Computed values

1. Ba2AuSb (Fm-3m), at 300 K: r2SCAN+rVV10 frequency below which heat is carried (50%) 49 cm-1, frequency below which heat is carried (90%) 96 cm-1
2. Sr2MoO4 (Immm, #71): r2SCAN+U net magnetic moment 0.00 μB per atom
3. Na3AgS2 (Ibam), electrons: HSE06+SOC Seebeck coefficient at 900 K (doping 1e+18 per cm³) -519 μV/K, Seebeck coefficient at 900 K (doping 1e+19 per cm³) -323 μV/K, Seebeck coefficient at 900 K (doping 1e+20 per cm³) -144 μV/K
4. K4CdAs2 (R-3m, #166): r2SCAN+rVV10 and r2SCAN electron Frohlich coupling 1.17, electron polaron binding 21 meV, electron polaron mass 0.31 m_e, hole Frohlich coupling 3.67, hole polaron binding 67 meV, mean longitudinal polar phonon 17 meV
5. MgHg2CdSe4 (I-42m, #121): r²SCAN rms displacement along one axis (Mg, 0 K) 6.2 pm, rms displacement along one axis (Mg, 300 K) 13.7 pm, rms displacement along one axis (Se, 0 K) 4.7 pm, rms displacement along one axis (Se, 300 K) 13.7 pm, rms displacement along one axis (Cd, 0 K) 4.9 pm, rms displacement along one axis (Cd, 300 K) 15.5 pm
6. AuSn2As3 (Cc, #9): HSE06+SOC undoped conductivity over relaxation time (best conducting, 300 K) 15 ×10¹⁸ per Ω m s, undoped conductivity over relaxation time (best conducting, 600 K) 22 ×10¹⁸ per Ω m s, undoped conductivity over relaxation time (best conducting, 900 K) 31 ×10¹⁸ per Ω m s, undoped conductivity over relaxation time (second, 300 K) 6.4 ×10¹⁸ per Ω m s, undoped conductivity over relaxation time (second, 600 K) 11 ×10¹⁸ per Ω m s, undoped conductivity over relaxation time (second, 900 K) 16 ×10¹⁸ per Ω m s
7. AlPO4 (aluminium orthophosphate) (P2_1, #4): r²SCAN (remark: signs depend on the cell's orientation) electrons' part of the Pockels coefficient (r12) 0.09 pm/V, electrons' part of the Pockels coefficient (r41) -0.14 pm/V, electrons' part of the Pockels coefficient (r52) -0.14 pm/V, electrons' part of the Pockels coefficient (r63) -0.14 pm/V, electrons' part of the Pockels coefficient (r43) 0.08 pm/V, electrons' part of the Pockels coefficient (r61) 0.09 pm/V
8. ZnV2O6 (zinc metavanadate) (Pbcn, #60), n-type carriers: HSE06+SOC Seebeck coefficient at 600 K (doping 1e+18 per cm³) -779 μV/K, Seebeck coefficient at 600 K (doping 1e+19 per cm³) -580 μV/K, Seebeck coefficient at 600 K (doping 1e+20 per cm³) -383 μV/K, Seebeck coefficient at 600 K (doping 1e+21 per cm³) -197 μV/K